Computed values

[Boltzmann equation in r2SCAN] Ca5VO6 (space group C2/m) (remark: without scattering by spins): ratio of maximum to minimum directional lattice thermal conductivity at 300 K from the Boltzmann transport equation with the r2SCAN functional = 1.16, smallest eigenvalue of the κ_L tensor at 300 K (r2SCAN-BTE) = 16.04 W m-1 K-1, r2SCAN direction-averaged lattice thermal conductivity κ_L at 300 K = 17.13 W m-1 K-1
[perturbation theory (r2SCAN)] Ga8SbAs7 (space group F-43m): electronic relative permittivity ε_el provided to AMSET = 12.4